crystal	space group	system	method	remark	result
wurtzite CdS	P63mc	interstitial Ag, with the pure elements as reservoirs	r2SCAN+rVV10 with HSE06 band edges	a lower state may be missing; not checked against measurements	ΔH_f (E_F = E_VBM + E_g/2) 0.76 eV; stable charge state q at midgap E_F 1 e
As2Se3	C2/m, no. 12	Nb substitutional on As, 4i site, CN = 6 (Se), d_avg = 2.68 Å, each μ equal to that of the pure element	DFT-HSE06	a hybrid suits this metal reservoir poorly; not checked against measurements	ΔH_f (E_F = E_VBM + E_g/2) -2.13 eV; stable charge state q at midgap E_F 2 e; formation energy (charge +2, Fermi level at VBM) -3.15 eV; formation energy (charge +1, Fermi level at VBM) -2.54 eV; formation energy (charge 0, Fermi level at VBM) -1.80 eV; formation energy (charge -1, Fermi level at VBM) -1.01 eV
ordered ZnSe0.25S0.75	P-43m, no. 215	Zr substitutional on Zn, ordered alloy, chemical potentials referenced to the elemental phases	r2SCAN with HSE06 band edges	not checked against measurements	ΔH_f (E_F = E_VBM + E_g/2) -0.07 eV; stable charge state q at midgap E_F 2 e
zinc-blende ZnS	F-43m, no. 216	Mn substitutional on Zn, μ_i = μ_i(pure element) for every species	r2SCAN with HSE06 band edges	not checked against measurements	ΔH_f (E_F = E_VBM + E_g/2) -0.28 eV; stable charge state q at midgap E_F 0.00 e
ordered Mg0.5Zn0.5O	Pmc21, no. 26	interstitial Ar, ordered alloy, chemical potentials referenced to the elemental phases	r2SCAN with HSE06 band edges	a lower state may be missing; not checked against measurements	ΔH_f (E_F = E_VBM + E_g/2) 5.15 eV; stable charge state q at midgap E_F 0.00 e
ordered Ga0.875Al0.125As	F-43m, no. 216	Ca substitutional on Ga, ordered alloy, 24g site with 4-fold As coordination, mean distance 2.46 Å, atoms exchanged with the pure elemental phases	DFT-HSE06	not checked against measurements	ΔH_f (E_F = E_VBM + E_g/2) 0.58 eV; stable charge state q at midgap E_F -1 e; formation energy (charge 0, Fermi level at VBM) 1.08 eV; formation energy (charge -1, Fermi level at VBM) 1.32 eV
zinc-blende ZnTe	-	Bi substitutional on Zn, μ_i = μ_i(pure element) for every species	DFT-HSE06	not checked against measurements	ΔH_f (E_F = E_VBM + E_g/2) 2.61 eV; stable charge state q at midgap E_F 1 e; formation energy (charge +1, Fermi level at VBM) 1.45 eV; formation energy (charge 0, Fermi level at VBM) 2.96 eV; formation energy (charge -1, Fermi level at VBM) 4.81 eV
w-InN	-	interstitial Ag, μ_i = μ_i(pure element) for every species	rev-vdW-DF2 with HSE06 band edges	an unsure finite-size correction; a lower state may be missing; not checked against measurements	ΔH_f (E_F = E_VBM + E_g/2) 2.72 eV; stable charge state q at midgap E_F 1 e
MgAl2O4 spinel	Fd-3m	Ca on Al's site, with the pure elements as reservoirs	rev-vdW-DF2 with HSE06 band edges	not converged with the cell's size; not checked against measurements	ΔH_f (E_F = E_VBM + E_g/2) 2.49 eV; stable charge state q at midgap E_F -1 e
Bi3SbTe6	R-3m, no. 166	interstitial K, ordered alloy, chemical potentials referenced to the elemental phases	DFT-HSE06	a lower state may be missing; not checked against measurements	ΔH_f (E_F = E_VBM + E_g/2) -0.53 eV; stable charge state q at midgap E_F 1 e; formation energy (charge +1, Fermi level at VBM) -0.89 eV
c-In2O3	-	As substitutional on O, μ_i = μ_i(pure element) for every species	r2SCAN with HSE06 band edges	an unsure finite-size correction; not checked against measurements	ΔH_f (E_F = E_VBM + E_g/2) 3.15 eV; stable charge state q at midgap E_F 5 e
InAlP2	P-4m2	Sc on Al's site, with the pure elements as reservoirs	r2SCAN with HSE06 band edges	not checked against measurements	ΔH_f (E_F = E_VBM + E_g/2) -0.59 eV; stable charge state q at midgap E_F 0.00 e
Al4Sb3As	P-43m	interstitial Zn, an ordered alloy, with the pure elements as reservoirs	r2SCAN+rVV10 with HSE06 band edges	a lower state may be missing; not checked against measurements	ΔH_f (E_F = E_VBM + E_g/2) 1.49 eV; stable charge state q at midgap E_F 1 e
rhombohedral Sb2Te3	R-3m	interstitial Mn, with the pure elements as reservoirs	r2SCAN+rVV10 with HSE06 band edges	an unsure finite-size correction; a lower state may be missing; not checked against measurements	ΔH_f (E_F = E_VBM + E_g/2) 0.07 eV; stable charge state q at midgap E_F 2 e
antimonselite (Sb2Se3)	-	interstitial Ti, μ_i = μ_i(pure element) for every species	rev-vdW-DF2 with HSE06 band edges	a lower state may be missing; not checked against measurements	ΔH_f (E_F = E_VBM + E_g/2) -1.41 eV; stable charge state q at midgap E_F 4 e
luzonite-type Ga0.75Al0.25As	-	Mn substitutional on Ga, ordered alloy, chemical potentials referenced to the elemental phases	rev-vdW-DF2 with HSE06 band edges	not checked against measurements	ΔH_f (E_F = E_VBM + E_g/2) 1.15 eV; stable charge state q at midgap E_F -1 e
ordered Mg0.75Cd0.25Te	P-43m, no. 215	interstitial Na, ordered alloy, chemical potentials referenced to the elemental phases	DFT-HSE06	a lower state may be missing; not checked against measurements	ΔH_f (E_F = E_VBM + E_g/2) -0.49 eV; stable charge state q at midgap E_F 1 e; formation energy (charge +1, Fermi level at VBM) -1.87 eV
ordered inverse spinel Zn2SnO4	P4122, no. 91	Ir substitutional on Zn, 4a site, 6-fold coordinated by O, average neighbour distance 2.13 Å, with elemental reservoirs	DFT-HSE06	a hybrid suits this metal reservoir poorly; not checked against measurements	ΔH_f (E_F = E_VBM + E_g/2) 1.44 eV; stable charge state q at midgap E_F 1 e; formation energy (charge +3, Fermi level at VBM) -2.00 eV; formation energy (charge +2, Fermi level at VBM) -1.67 eV; formation energy (charge +1, Fermi level at VBM) -0.22 eV
Al8SbAs7	F-43m	Sc on Al's site, an ordered alloy, on the 16e site with 4 As neighbours at a mean 2.48 Å, with the pure elements as reservoirs	r2SCAN with HSE06 band edges	not checked against measurements	ΔH_f (E_F = E_VBM + E_g/2) -0.64 eV; stable charge state q at midgap E_F 0.00 e
Ge4Se3S	P-1	N on S's site, an ordered alloy, with the pure elements as reservoirs	DFT-HSE06	a lower state may be missing; not checked against measurements	ΔH_f (E_F = E_VBM + E_g/2) 1.67 eV; stable charge state q at midgap E_F -1 e; formation energy (charge 0, Fermi level at VBM) 2.26 eV; formation energy (charge -1, Fermi level at VBM) 2.40 eV
Pb2ZrTiO6	R3m, no. 160	Sr substitutional on Pb, 3a site, 9-fold coordinated by O, average neighbour distance 2.77 Å, with elemental reservoirs	DFT-HSE06	a lower state may be missing; not checked against measurements	ΔH_f (E_F = E_VBM + E_g/2) -4.39 eV; stable charge state q at midgap E_F 0.00 e; formation energy (charge 0, Fermi level at VBM) -4.39 eV
rhombohedral YOF	R-3m, no. 166	Sc substitutional on Y, μ_i = μ_i(pure element) for every species	DFT-HSE06	a hybrid suits this metal reservoir poorly; not checked against measurements	ΔH_f (E_F = E_VBM + E_g/2) 0.71 eV; stable charge state q at midgap E_F 0.00 e; formation energy (charge 0, Fermi level at VBM) 0.71 eV; formation energy (charge -1, Fermi level at VBM) 6.91 eV; formation energy (charge -2, Fermi level at VBM) 13.13 eV
Al7BN8	Cm, no. 8	Ir substitutional on B, ordered alloy, at the chemical-potential limit that minimizes the defect formation energy, μ_Ir = 0 eV and μ_B = -1.72 eV referenced to the elements	r2SCAN with HSE06 band edges	the host itself is unstable; the chemical potentials are unsure; not converged with the cell's size; not checked against measurements	ΔH_f (E_F = E_VBM + E_g/2) 2.67 eV
α-MoO3	Pnma, no. 62	interstitial Ar, μ_i = μ_i(pure element) for every species	DFT-HSE06	a lower state may be missing; not checked against measurements	ΔH_f (E_F = E_VBM + E_g/2) 4.18 eV; stable charge state q at midgap E_F 0.00 e; formation energy (charge +2, Fermi level at VBM) 0.78 eV; formation energy (charge 0, Fermi level at VBM) 4.18 eV; formation energy (charge -1, Fermi level at VBM) 7.34 eV